First-principles data

At the r2SCAN+rVV10//rev-vdW-DF2 level, the surface reaction BHOCH(CH2N(CH3)2)(CH3)(ads) → BOCH(CH2N(CH3)2)(CH3)(ads) + H(ads) on Cu(111) (remark: the same calculation in rev-vdW-DF2 missed its lab check) shows an E_TS − E_IS, with the adsorbed reactant as initial state of 0.38 eV. At the rev-vdW-DF2//r2SCAN+rVV10 level, an inhibitor layer of 1-hexyne (bound by BuCCH + H* → C6H11*) on amorphous Al2O3 with 7.2×10¹⁴ OH/cm² (supercell area of 1.11 nm²) (remark: r2SCAN+rVV10 missed its lab check on layers' densities and losses; one patch of a glass that a learned potential made; sensitive to the site; the slab has a lower form; this layer may not form) shows a reaction energy per newly adsorbed molecule as the surface density rises from 0 to 0.9 molecules/nm² of -1.99 eV, a reaction energy per newly adsorbed molecule as the surface density rises from 0.9 to 1.8 molecules/nm² of -1.97 eV, a reaction energy per newly adsorbed molecule as the surface density rises from 1.8 to 2.7 molecules/nm² of -1.70 eV, a reaction energy per newly adsorbed molecule as the surface density rises from 2.7 to 3.6 molecules/nm² of -1.72 eV and a reaction energy per newly adsorbed molecule as the surface density rises from 3.6 to 4.5 molecules/nm² of -1.12 eV. According to r²SCAN, Si on N's site next to a vacancy of N in beta-Si3N4 (P63/m) (charge +1, C1 symmetry, atom: the defect's Si, with 1 N and 3 Si as neighbours) has a largest principal self-force constant with all other atoms frozen of 29.1 eV/Å², an on-site IFC (intermediate axis, other atoms fixed) of 27.9 eV/Å² and a self-force constant along the softest principal axis with the rest of the lattice frozen of 12.6 eV/Å². According to PBE0-D3(BJ)/SMD//B3LYP-D4 with no outer waters, the reaction [Co(H2O)6]²⁺ + CH2N5⁻ ⇌ [Co(CH2N5)(H2O)5]⁺ + H2O in aqueous solution (ligand, in any protonation state: 5-aminotetrazolate) (remark: the same calculation in ωB97M-V/SMD missed its lab check; the method's mean absolute error on like measurements is 8.8 log units) has a log10 of the complex formation constant at 25 °C of 6.2. At the r²SCAN level, a single In atom inserted into an amorphous SiN:H network with 20 at.% H (q = +1 e, averaged over the simulation cells) (remark: the glass is a bond-switching model) shows a Bader charge of indium (In) at the saddle point of the diffusion hop of 0.79 e, a M_tot at the migration TS of 0 μB, an In nearest-neighbor distance at the top of the migration barrier of 2.21 Å and a strain energy of the glass at the transition state of migration of 1.64 eV. According to HSE06 on r2SCAN geometries, a Ga atom (bonded to 4 O; 3.03 Å from the defect) (the lower in coupling of 2 such) at an O vacancy (charge +2; the missing O was bonded to 1 In, 1 Ga and 1 Zn; nearest metals Zn at 2.3 Å, Zn at 2.8 Å, Ga at 3.0 Å, Ga at 3.0 Å and In at 3.2 Å) in amorphous InGaZnO4 quenched at 3 K/ps (remark: such values missed their lab check; a learned potential made the glass) has a C_Q (e²qQ/h) of ⁷¹Ga of 11.3 MHz. According to transition-state theory with Eckart tunneling on CCSD(T)//ωB97X-D3(BJ), the gas-phase abstraction BCl3 + SiH3 → BCl2 + SiH3Cl (remark: this method's rates of abstraction were about tenfold off measurements) has a log10 k at 100 °C (high-pressure limit, k in cm³ molecule⁻¹ s⁻¹) of -21.1, a log10 k at 200 °C (high-pressure limit, k in cm³ molecule⁻¹ s⁻¹) of -19.4, a log10 k at 300 °C (high-pressure limit, k in cm³ molecule⁻¹ s⁻¹) of -18.3 and a log10 k at 400 °C (high-pressure limit, k in cm³ molecule⁻¹ s⁻¹) of -17.4. At the transition-state theory on optB88-vdW//r2SCAN+rVV10 level, the reaction ZnEt2 → ZnEt* + Et* (ZnEt2 = diethylzinc) at a full inhibitor layer of (dimethylamino)trimethylsilane (bound by SiMe3(NMe2) → SiC5H14N* + ½ H2; 2.0 per nm²) on clean Mo(110) surface (A = 1.54 nm², P = 10 Pa) (remark: not checked against measurements; a lower path may exist; from a constrained structure, not a true saddle; the inhibitors move aside, over an unknown barrier; the top may be a constrained point on the way into the layer; with estimated vibrations) shows a common logarithm of the forward reaction rate coefficient (per second, from the adsorbed state) at 250 °C of 4.1. At the r2SCAN+rVV10 level, an O DB (two Al backbonds) + H near the a-Al2O3/ML-MoS2 interface (1.7 angstroms inside the Al2O3 (amorphous) from interface 1) (remark: one site in one model; a lower structure may be missing; not checked against measurements) shows a binding energy (positive if bound) relative to a free H atom (Fermi level at the VBM of monolayer MoS2) of 5.30 eV, a binding energy (positive if bound) relative to a free H atom (Fermi level at mid-gap of monolayer MoS2) of 4.44 eV and a binding energy (positive if bound) relative to a free H atom (Fermi level at the CBM of monolayer MoS2) of 3.57 eV. According to BEEF-vdW on rescaled rev-vdW-DF2 geometries, F in place of one Ni atom 0.2 Å below the Al/Ni-terminated NiAl(110) surface (F relaxes off the site) (remark: the same calculation in rev-vdW-DF2 missed its lab check on pure metals) has an energy to replace nickel with fluorine, using ferromagnetic solid nickel and gas-phase HF minus ½ H2 as reservoirs of -0.41 eV and a ΔE_seg (this site minus the equivalent site at 4.2 Å depth) of -2.30 eV. According to r2SCAN ΔSCF on r2SCAN+rVV10 geometries, a surface Zn atom (bonded to 3 O, and to O of the adsorbate; 1.2 Å below the adsorbate-free surface's top heavy atom) beside the adsorbed product of the step O-ZnEt* + H2O → O-Zn(OH)* + C2H6 (earlier: ZnEt2 binds at O-H and loses Et as C2H6) on hydroxylated wurtzite ZnO(0001), with 5.6 bridging OH per nm² (coverage 0.92 per nm²) (remark: its lab check passed, but had no case like this; the slab has an unscreened polarization field; the product may have lower forms) has a Zn 2p3/2 final-state shift vs. the substrate line of 0.31 eV. At the B2GP-PLYP-D3(BJ)//ωB97X-D3(BJ) level, the gas-phase ion-pair formation e⁻ + SnH2(vinyl) → SnH(vinyl)⁺ (rearranged) + H⁻ + e⁻ (remark: not checked against measurements) shows a thermodynamic threshold energy at 0 K of 7.82 eV. According to r2SCAN+rVV10, the etch step (*Ge)3GeH + HF(g) → (*Ge)3GeF + H2(g) (HF replacing H) on Ge(111) with a single hydrogen atom chemisorbed on each first-layer germanium atom (in-plane cell area of 1.25 nm²) (remark: its k-points omit Γ, so the gap may be too wide) has a slab HOMO energy vs. vacuum before the reaction step of -4.69 eV, a slab conduction band minimum (CBM) including surface states, relative to vacuum, before reaction of -3.21 eV and an E_HOMO of the reacted slab (E_vac = 0, any gas product removed) of -4.99 eV. At the ωB97M-V/C-PCM//B3LYP-D4 level, the aqueous cleavage of the Si-Cl bond of Si(OH)3-Cl by water (helped by HF) (3 further explicit waters, etchant at 1 mol/L, an alternative to the lowest path found, associative path) (remark: this method missed its lab check) shows a free energy of activation ΔG_act (25 °C, max. rise from reactants or any prior minimum) of 57.9 kJ mol⁻¹. According to transition-state theory on r2SCAN+rVV10, the reaction SiH2(g) + H* → SiH3* (insertion in a surface bond) at a surface Si atom at a step's edge on H-covered 4H-SiC(000-1) with bilayer steps (2.62 nm² cell) (remark: not checked against measurements) has a log k (base 10, s⁻¹) referenced to the adsorbed state, T = 1100 °C of 12.0, a log k (base 10, s⁻¹) referenced to the adsorbed state, T = 1350 °C of 12.1 and a log k (base 10, s⁻¹) referenced to the adsorbed state, T = 1600 °C of 12.2. According to PBEsol ΔSCF on HSE06 geometries, an O atom (bonded to 2 Si at 1.61 to 1.66 Å with an angle of 145°; 3.6 Å from the defect's centre; 1.6 Å into the amorphous SiO2 from the interface at the C face (000-1) of 4H-SiC) at interstitial C (charge 0; 0.4 Å into the amorphous SiO2 from the interface at the C face (000-1) of 4H-SiC) in a stack of SiO2 on the polar faces of 4H-SiC (model 3) (remark: atoms' shifts narrowly missed their lab check; one small model of the interface; a lower structure may be missing) has an E_B − ⟨E_B⟩ for O 1s (average taken inside the amorphous SiO2 without the defect) of -1.23 eV, an initial-state component of the O 1s binding-energy shift, referenced to the average peak position inside the pristine a-SiO2 of -0.52 eV and a final-state contribution to the O 1s core-level shift relative to the mean line inside defect-free amorphous SiO2 of -0.71 eV.